With r2SCAN+rVV10, we obtain for the reaction O-H* + Mn(iPr-amd)2 → O-Mn(iPr-amd)* + HiPr-amd (Mn(iPr-amd)2 = bis(N,N'-diisopropylacetamidinato)manganese) at a full inhibitor layer of (dimethylamino)trimethylsilane (bound by SiMe3(NMe2) + H* → SiC3H9* + C2H7N; 0.7 per nm²) on methylated amorphous SiO$_{2}$ with 2.8 Si-CH$_{3}$/nm² and 1.4 OH/nm² (model of SiOCH) (cell footprint 1.45 nm²) (remark: not checked against measurements; one patch of a glass that a learned potential made; the slab may have a lower form) a reaction energy from the separated reactants to the adsorbed products of -1.51 eV and a reaction energy to the fully separated products, referenced to the separated reactants of 0.28 eV.
Calculations on the reaction [C2H3O2]* + Hf(OiPr)4 → OiPr* + [C2H3O2]Hf(OiPr)3* (Hf(OiPr)4 = tetraisopropoxohafnium) at a full inhibitor layer of acetic acid (bound by AcOH → C2H3O2* + ½ H2; 6.7 per nm²) on pristine Cu(111) (in-plane cell area 1.48 nm², pressure of the gas 10 Pa) with transition-state theory on r2SCAN+rVV10 (remark: not checked against measurements; a lower path may exist; with estimated vibrations) yield a log10 of the first-order pre-exponential factor for reaction of the adsorbed species in s⁻¹ at 250 °C of 11.9 and a log10(k/s⁻¹) from the adsorbed state at 250 °C of -12.4.
Calculations on tetrakis(dimethylamido)hafnium adsorbed on a full inhibitor layer of ethanol (bound by EtOH → C2H5O* + H*; 5.1 per nm²), less one molecule per cell, on pristine C54-TiSi$_{2}$(001) (in-plane cell area 1.57 nm², pressure of the gas 10 Pa) with transition-state theory on optB88-vdW//r2SCAN+rVV10 (remark: not checked against measurements; the slab has a lower form; with estimated vibrations) yield a log10 of the equilibrium site occupancy (fraction of sites) by the intact molecule at 250 °C, neglecting reactions of -6.0.
With r2SCAN+rVV10, we obtain for tetraisopropoxohafnium adsorbed on a full inhibitor layer of (dimethylamino)trimethylsilane (bound by SiMe3(NMe2) → SiC5H14N* + ½ H2; 1.9 per nm²) on pristine Ru(0001) (cell footprint 1.57 nm²) (remark: not checked against measurements) a non-dissociative adsorption energy (negative if bound) of -0.86 eV.
Calculations on the reaction [C4H9S]* + Ru(EtCp)2 → EtCp* + [C4H9S]Ru(EtCp) (Ru(EtCp)2 = bis(ethylcyclopentadienyl)ruthenium) at a full inhibitor layer of butanethiol (bound by BuSH → C4H9S* + ½ H2; 6.1 per nm²) on pristine W(110) (in-plane cell area 1.48 nm², pressure of the gas 10 Pa) with transition-state theory on r2SCAN+rVV10 (remark: not checked against measurements; an inhibitor lifts off the surface, over an unknown barrier; from a constrained structure, not a true saddle; its electronic state is in doubt; the final products' energy is unknown; with estimated vibrations) yield a log10 of the site-normalised net rate (s⁻¹) at 150 °C, parallel reactions not considered of -91.1, a log10 of the site-normalised net rate (s⁻¹) at 250 °C, parallel reactions not considered of -74.1 and a log10 of the site-normalised net rate (s⁻¹) at 350 °C, parallel reactions not considered of -62.4.
With r2SCAN+rVV10, we obtain for MoO2Cl2 adsorbed on a full inhibitor layer of 2,2,6,6-tetramethyl-3,5-heptanedione (enol) (bound by Hthd → C11H19O2* + ½ H2; 1.7 per nm²), less one molecule per cell, on clean TiN(100) (cell footprint 1.78 nm²) (remark: its electronic state is in doubt) a minimum O(molecule)–Ti(surface) distance of 1.90 Å, a minimum Mo(molecule)–N(surface) distance of 2.04 Å, a Mo height of the precursor above the pristine layer's top heavy atom of -3.6 Å and a Q$_{Bader}$(adsorbate) of -1.68 e.
With rev-vdW-DF2//r2SCAN+rVV10, we obtain for MoCl5 adsorbed on hydroxylated monoclinic HfO2(-111), with 2.3 terminal OH and 2.3 bridging OH per nm² (1.31 nm² cell) (remark: not checked against measurements; includes a rearrangement of the surface) a non-dissociative adsorption energy (negative if bound) of -2.77 eV.
With transition-state theory on r2SCAN+rVV10, we obtain for the reaction O-[C3H9Si]* + Ru(EtCp)2 → O-Ru(EtCp)* + [C3H9Si]EtCp (Ru(EtCp)2 = bis(ethylcyclopentadienyl)ruthenium) at a full inhibitor layer of (dimethylamino)trimethylsilane (bound by SiMe3(NMe2) + H* → SiC3H9* + C2H7N; 2.8 per nm²), less one molecule per cell, on w-CoO(0001) with a bridging OH density of 5.7 × 10¹⁴ cm⁻² (Co native oxide model) (in-plane cell area 1.40 nm², pressure of the gas 10 Pa) (remark: not checked against measurements; a higher saddle may lie on the way; from a constrained structure, not a true saddle; with estimated vibrations) a log10 of the first-order pre-exponential factor for reaction of the adsorbed species in s⁻¹ at 250 °C of 12.6 and a log10(k/s⁻¹) from the adsorbed state at 250 °C of -27.2.